Simulation summary

## BeO4Rb2Si(10-10) surface [P63mc, #186]
r2SCAN meta-GGA results
surface formation energy: 0.31 J m⁻²

## Mn2FeAl [Imm2], (001) surface
r2SCAN meta-GGA results
surface formation energy: 1.96 J m⁻²

## N3Ta4(10-14) surface [R-3m, #166]
r2SCAN meta-GGA results
surface formation energy: 2.79 J m⁻²

## Al3CoO6(10-14) surface [R3, #146], spin polarization neglected
r²SCAN+U results
remark: may be polar
surface formation energy: 2.47 J m⁻²